Simulation summary

Within PBEsol, RbCdIrCl6 (space group P312, no. 149) is found to have a lowest zone-centre optic mode frequency (negative when imaginary) of 43.31 1/cm.